[PET-MAD-S 1.6 (machine-learned potential)] InGa3AsSb3 (R3m), neutral In-on-Sb antisite (InSb) (next to 3 Ga and 1 In), 32 atoms per supercell, pure elements as reference: formation energy E_f = 1.48 eV
[r²SCAN+D3(BJ)] GeAs2 (Pbam): hole effective mass (harmonic mean over directions) = 0.410 m0
[HSE12s] TiNb3C2P2 (11-20) (P3m1), 8.1-Å-thick slab: DOS near E_F (about ±0.2 eV) = 0.406 states/eV per atom
[TM] Ti2Mo8Ge3Si3 (P1), neutral Ti monovacancy (VTi), supercell size: 32 atoms: DOS near E_F (about ±0.4 eV) = 0.581 states/eV per atom
[DFT-PBEsol] TaTiWMo5 (P42/mmc): average volume per atom = 15.6 Å^3/atom
[hybrid DFT (HSE06)] Sr3Cu4As4 (P-3m1): DOS near E_F (about ±0.4 eV) = 0.309 states/eV per atom
[r²SCAN+SOC] PtAuCuIn (I-4m2), (100) surface, 4.0 Å film (remark: doubtful): work function φ = 4.49 eV
[hybrid DFT (HSE06)] Ga4Al2PSb3As2 (P1): energy of mixing ΔE_mix (reference states: Ga4Al2PAs5 and Ga4Al2PSb5, both in space group R3) = 19.92 meV/atom
[DFT (r2SCAN)] ZrAuAl2 (P4/mmm), neutral Au monovacancy (VAu), supercell size: 32 atoms: mean outward displacement of first-shell atoms from the defect site = -0.014 Å, maximum host-atom displacement = 0.075 Å
[rVV10] AsP3 (Cm), two-dimensional crystal, 1L: energy of cleavage = 0.34 J m⁻²
[DFT-PBEsol] Ru2IrCo (11-20) (P-6m2), 5.3-Å-thick slab: work function φ = 4.70 eV
[vdW-DF-cx] CdIn2SiAs4 (I-42m): bulk elastic modulus = 56 GPa